Calculated properties

r²SCAN predicts that ErRh3B in Pm-3m has an interband ε2 (0.5 eV) of 18, an interband ε2 (0.75 eV) of 13, an interband ε2 (1 eV) of 13, an interband ε2 (1.25 eV) of 16, an interband ε2 (1.5 eV) of 15 and an interband ε2 (2 eV) of 27.
r²SCAN predicts that Pa$_2$NpO$_7$ (protactinium neptunium oxide) in R$\bar{3}$m has an other spins edge below the valence band top of 1.33 eV and an other spins edge above the conduction band bottom of 0.77 eV.
r²SCAN predicts that LaCoPdSi2 in I-4m2 has a mean Bader basin volume (La) of 20.3 Å³, a mean Bader basin volume (Co) of 14.2 Å³, a mean Bader basin volume (Pd) of 19.2 Å³ and a mean Bader basin volume (Si) of 16.7 Å³.
r²SCAN+rVV10 predicts that Tl$_4$PoCl$_2$ in I$\bar{4}$2d has a mean Bader charge (Tl) of 0.53 e, a mean Bader charge (Po) of -0.66 e and a mean Bader charge (Cl) of -0.74 e.
r²SCAN+rVV10 predicts that Na$_2$AgSb (sodium silver antimonide) in Cmcm has an elastic constant (C44) of 27.9 GPa, an elastic constant (C55) of 12.7 GPa and an elastic constant (C66) of 8.7 GPa.
r²SCAN gives YScNi$_2$Al intermetallic in Imm2 a bulk modulus of 105 GPa.
r²SCAN predicts that Fe$_2$NiPt$_3$ intermetallic in Cmmm has a log moment slope with log volume of 0.56 and a hydrostatic bulk modulus of 220 GPa.
r²SCAN+rVV10 predicts that RbBi$_4$S$_6$ (rubidium bismuth sulfide) in Cmcm has a mean Bader basin volume (Rb) of 25.9 Å³, a mean Bader basin volume (Bi) of 23.5 Å³ and a mean Bader basin volume (S) of 29.3 Å³.
HSE predicts that RbMnSn2Cl8 in P-1 has a calculated band gap of 1.4 eV.
r²SCAN gives Y6Ru5Zn in Immm a formation energy of -0.3 eV/atom.
r²SCAN predicts that thallium dihydrogen phosphate (TlH$_2$PO$_4$) in P$\bar{1}$ has a mean Bader basin volume (Tl) of 31.2 Å³, a mean Bader basin volume (H) of 1.2 Å³, a mean Bader basin volume (P) of 2.9 Å³ and a mean Bader basin volume (O) of 17.1 Å³.
r²SCAN predicts that RhV$_2$Se$_4$ (rhodium vanadium selenide) in C2/m has a Curie Weiss temperature of -37 K.
r²SCAN predicts that Ag$_3$BiF$_7$ (silver bismuth fluoride) in Cm has a largest spin moment within a sphere of 0.30 μB.
r²SCAN+U gives K$_2$MnVCl$_6$ (potassium manganese vanadium chloride) in P2$_1$/c a nearest neighbours (V–Cl) of 2.52 Å, a nearest neighbours (Mn–Cl) of 2.54 Å and a nearest neighbours (K–Cl) of 3.13 Å.
r²SCAN+rVV10 predicts that Y$_3$Se$_2$ (yttrium selenide) in P$\bar{3}$m1 has a nearest neighbours (Y–Se) of 2.84 Å.
r²SCAN+rVV10 gives Ba$_3$BiP (barium bismuth phosphide) in Pnma an electron density of states mass of 0.22 m_e, an effective density of conduction states at 300 K of 2.6e+18 per cm³, a distance to the next conduction band of 0.43 eV, a hole mass of 1.6 m_e, a hole density of states mass of 2.2 m_e and an effective density of valence states at 300 K of 8e+19 per cm³.
r²SCAN gives Sr2PdAu4Sn3 in P-4m2 a states at Fermi level with spin-orbit coupling of 0.42 per eV per atom.
r²SCAN+rVV10 shifted to the HSE06 gap predicts that C$_{26}$H$_{20}$N$_2$ in C2 has a calculated onset above band gap of 0.00 eV, an onset of direct absorption at 10 per μm of 2.84 eV, a direct absorption at 589 nm of 0.00 per μm and an efficiency of an ideal solar cell 0.5 μm thick by direct absorption of 11.9 %.
r²SCAN+U predicts that Rb$_4$Pu$_3$O$_{10}$ (rubidium plutonium oxide) in P2$_1$/c has a formation energy of -2.6 eV/atom.
r²SCAN predicts that LaCo$_3$Ga$_2$ intermetallic in P6/mmm has a mean Bader basin volume (La) of 20.3 Å³, a mean Bader basin volume (Co) of 14.1 Å³ and a mean Bader basin volume (Ga) of 15.3 Å³.
r²SCAN gives Sc3Ir2CuAl3 in P-62m a field gradient Vzz (Sc) of 2.84 ×10²¹ V/m², a field gradient's asymmetry (Sc) of 0.61, a quadrupole coupling size (Sc) of 15.1 MHz, a highest NQR line (Sc) of 3.12 MHz, a field gradient Vzz (Al) of 1.04 ×10²¹ V/m² and a field gradient's asymmetry (Al) of 0.17.
r²SCAN gives NiGaGe (nickel gallium germanide) in R$\bar{3}$m an interband ε2 (3 eV) of 15 and an interband ε2 (5 eV) of 10.
r²SCAN predicts that Pd$_2$AgGe$_4$ (palladium silver germanide) in R$\bar{3}$m has an interband ε2 (0.5 eV) of 91, an interband ε2 (0.75 eV) of 45, an interband ε2 (1 eV) of 43, an interband ε2 (1.25 eV) of 42, an interband ε2 (1.5 eV) of 28 and an interband ε2 (2 eV) of 18.
r²SCAN+U predicts that RbCeMnO$_4$ (rubidium cerium manganese oxide) in Imma has a volume of 16 Å³/atom.